First-principles data

Crystal & Space group & System & Method & Result \\
\hline
ilmenite NiTiO$_3$ & R$\bar{3}$ & (0001) face, t$_{film}$ = 4.5 Å & PBEsol & mean distance to the nearest neighbour 1.815 Å; distance between the film's outermost nuclei 3.269 Å; shortest distance between two atoms 1.766 Å \\
Ni$_3$Fe & Pmmn & (100) face, t$_{film}$ = 4.0 Å & PET-OMat-S (machine-learned potential) & surface energy 2.03 J/m² \\
Al4P2AsSb & R3m & (11-20) surface, 8.1 Å film & r2SCAN & electron affinity 4.17 eV \\
ZnPtAs$_2$ & R3m & (11$\bar{2}$0) face, t$_{film}$ = 4.0 Å & PBEsol & mean distance to the nearest neighbour 2.395 Å; distance between the film's outermost nuclei 3.213 Å; shortest distance between two atoms 2.392 Å \\